Simulation summary

When trigonal AcAl2H (P3m1, No. 156) is calculated with r2SCAN, the net magnetic moment μ is 0.00 μB/atom.